First-principles data

[MACE-MPA-0 (machine-learned potential)] D03 Fe3Co (Fm-3m): atomic volume = 11.8 A^3/atom
[PBEsol] Ti3Pd7 intermetallic (C2/m, no. 12): atomic volume = 14.6 A^3/atom
[rev-vdW-DF2] RbNbOI4 (P-1, no. 2): atomic volume = 33.0 A^3/atom
[r2SCAN] In3BiS2SeTe3 (Imm2): atomic volume = 27.9 A^3/atom
[r2SCAN+D3(BJ)-ATM+SOC] 2H-stannic sulfide (P-3m1, no. 164): atomic volume = 23.2 A^3/atom
[WC] Mo2AsP (Pmc21): atomic volume = 15.2 A^3/atom
[r2SCAN+SOC] Hf4Bi3Sb5 (hafnium bismuth antimonide) (Fmm2, no. 42): atomic volume = 25.2 A^3/atom
[PBEsol] Au2AgAl (P4/mmm): atomic volume = 16.3 A^3/atom
[HSE06] CeNiAl3Si (cerium nickel aluminum silicide) (Cm, no. 8): atomic volume = 16.8 A^3/atom
[MACE-MPA-0 (machine-learned potential)] Ti3TaIn2 intermetallic (P-3m1, no. 164): atomic volume = 18.2 A^3/atom
[r2SCAN] TaNbIn intermetallic (I4mm, no. 107): atomic volume = 19.2 A^3/atom
[r2SCAN+D3(BJ)+SOC] LaYBi intermetallic (P4/nmm, no. 129): atomic volume = 32.1 A^3/atom
[r2SCAN+D3(BJ)-ATM+SOC] RhCu5Al6 intermetallic (Cmmm, no. 65): atomic volume = 12.8 A^3/atom
[r2SCAN] ordered In0.6Ga0.4As0.6Sb0.4 (Imm2, no. 44): atomic volume = 28.6 A^3/atom
[PBEsol] Nb6CuPb (Pm-3): atomic volume = 17.4 A^3/atom
[PET-OMat-S (machine-learned potential)] Ti2InN (titanium indium nitride) (P63/mmc, no. 194): atomic volume = 14.6 A^3/atom